1. Ga₆P₂AsSb₃ (P3m1): PET-MAD-S 1.6 (machine-learned potential) (remark: without LO-TO splitting) maximum zone-center phonon frequency (no LO-TO splitting) 359 cm^-1
2. magnesium cadmium mercury telluride (MgCd₃Hg₂Te₆) (C2): PET-OMat-S (machine-learned potential) (remark: without LO-TO splitting) maximum zone-center phonon frequency (no LO-TO splitting) 236 cm^-1
3. KPrCdSe3 (Cmcm): MACE-MPA-0 (machine-learned potential) (remark: without LO-TO splitting) maximum zone-center phonon frequency (no LO-TO splitting) 196 cm^-1
4. Al₃Mo₂Cu intermetallic (P4/mmm): HSE06 (remark: without LO-TO splitting) maximum zone-center phonon frequency (no LO-TO splitting) 368 cm^-1
5. mercury beryllium telluride (HgBe₂Te₃) (Imm2): r²SCAN (remark: without LO-TO splitting) maximum zone-center phonon frequency (no LO-TO splitting) 451 cm^-1
6. Zn2AuGaSe4 (I-42m): PET-MAD-S 1.6 (machine-learned potential) (remark: without LO-TO splitting) maximum zone-center phonon frequency (no LO-TO splitting) 243 cm^-1
7. tin mercury sulfide (Sn₃HgS₄) (P-43m): PET-OMAD-S (machine-learned potential) (remark: without LO-TO splitting) maximum zone-center phonon frequency (no LO-TO splitting) 242 cm^-1
8. Pd2AuSn (P4/mmm): PBEsol (remark: without LO-TO splitting) maximum zone-center phonon frequency (no LO-TO splitting) 177 cm^-1
9. PtNi₂Sn₄ intermetallic (R-3m): SevenNet-l3i5 (machine-learned potential) (remark: without LO-TO splitting) maximum zone-center phonon frequency (no LO-TO splitting) 189 cm^-1
10. strontium zirconium nickel antimonide (Sr₂ZrNi₃Sb₄) (P-4m2): MACE-MPA-0 (machine-learned potential) (remark: without LO-TO splitting) maximum zone-center phonon frequency (no LO-TO splitting) 182 cm^-1
11. magnesium silver zinc telluride (MgAgZn₂Te₄) (Ama2): PET-OMat-S (machine-learned potential) (remark: without LO-TO splitting) maximum zone-center phonon frequency (no LO-TO splitting) 240 cm^-1
12. InGeS₃ (P-31m): rev-vdW-DF2 (remark: without LO-TO splitting) maximum zone-center phonon frequency (no LO-TO splitting) 370 cm^-1
13. sodium silver hafnium sulfide (NaAg₃HfS₄) (P-43m): r²SCAN (remark: without LO-TO splitting) maximum zone-center phonon frequency (no LO-TO splitting) 369 cm^-1
14. La₄AsS₇ (P-4m2): PBEsol (remark: without LO-TO splitting) maximum zone-center phonon frequency (no LO-TO splitting) 284 cm^-1
15. C3H6N8O6 (P-1): r²SCAN+D3(BJ) (remark: without LO-TO splitting) maximum zone-center phonon frequency (no LO-TO splitting) 3611 cm^-1
16. sodium silver oxide (NaAgO₂) (Pmmm): PBEsol (remark: without LO-TO splitting) maximum zone-center phonon frequency (no LO-TO splitting) 567 cm^-1
17. scandium carbide (Sc₃C₂) (R-3m): MACE-MPA-0 (machine-learned potential) (remark: without LO-TO splitting) maximum zone-center phonon frequency (no LO-TO splitting) 538 cm^-1
18. Pt₅GeP (P4/mmm): PBEsol (remark: without LO-TO splitting) maximum zone-center phonon frequency (no LO-TO splitting) 356 cm^-1
19. V3WC4 (P4/mmm): MACE-MPA-0 (machine-learned potential) (remark: without LO-TO splitting) maximum zone-center phonon frequency (no LO-TO splitting) 622 cm^-1
20. Cs2Rb2NiPdSe4 (Pmm2): PET-OMat-S (machine-learned potential) (remark: without LO-TO splitting) maximum zone-center phonon frequency (no LO-TO splitting) 245 cm^-1
21. CuSbN₂ (I-42d): PBEsol+D3 (remark: without LO-TO splitting) maximum zone-center phonon frequency (no LO-TO splitting) 568 cm^-1
22. rock-salt TaC, +1.6% (001) biaxial strain: r²SCAN (remark: without LO-TO splitting) maximum zone-center phonon frequency (no LO-TO splitting) 546 cm^-1
23. titanium nickel germanide (Ti₃Ni₄Ge₄) (Immm): PET-OMat-S (machine-learned potential) (remark: without LO-TO splitting) maximum zone-center phonon frequency (no LO-TO splitting) 309 cm^-1
24. CrPd₅Cu₂ intermetallic (I4/mmm): PBEsol (remark: not the ground state; without LO-TO splitting) maximum zone-center phonon frequency (no LO-TO splitting) 238 cm^-1